At the PBE0-D3(BJ)//ωB97X-D3(BJ) level, the gas-phase electron-impact dissociative ionization As(CF3) + e⁻ → CF3⁺ + As + 2e⁻ (remark: not checked against measurements) shows a thermodynamic threshold (T = 0 K) of 11.38 eV.
According to PBEsol + Kubo-Greenwood, randomly placed Al atoms on W sites in tetragonal ditungsten nitride (W2N) (I41/amd, tetragonal) (W-site fraction 5%, overall site fraction 3.1/100, no phonons, direction-averaged) (remark: not checked against measurements) has an electrical resistivity in the T → 0 limit of 57.2 μΩ·cm and a residual resistivity per unit defect concentration of 18 μΩ cm per % of sites.
At the r2SCAN ΔSCF level, an O atom (of a hydroxyl; neighbours In at 2.16 Å (which has 5 O), In at 2.33 Å (5 O), In at 2.34 Å (6 O); H at 0.967 Å; 0.97 Å from the defect) at interstitial H (charge +1; as a hydroxyl; nearest metals In at 2.7 Å, In at 2.7 Å, In at 2.7 Å, In at 2.8 Å and In at 2.9 Å) in amorphous In2O3 (a-In2O3) (remark: a learned potential made the glass; without the cell's charged background, about 0.2 eV higher per unit of positive charge) shows an O 1s chemical shift in binding energy, referenced to the average of all O sites in the defect-free film of 1.49 eV.
At the r2SCAN+rVV10 level, an isolated slab with 5 metal-atom layers built from bulk P42/nmc HfO2 in the (101) orientation (indices w.r.t. 3.6×3.6×5.2 Å cell, O swapped for 2 F on both sides, 2× per side per 45 Å²) (remark: not checked against measurements) shows a bulk energy of the parent phase with respect to monoclinic P21/c bulk of 127.8 meV per cation.